Simulation summary

- MgO (Fm-3m), Ga on Mg's site next to a vacancy of O, charge 0, spin 1/2, about C4v symmetry, nucleus: Mg with 5 O at 2.06 to 2.11 Å, 4.03 Å from the atom with the most spin: DFT-HSE06 (remark: the isotropic part lacks core polarization) A_iso(²⁵Mg) -43.0 MHz, axial component b of the ²⁵Mg hyperfine tensor (A_∥ = A_iso + 2b) -2.51 MHz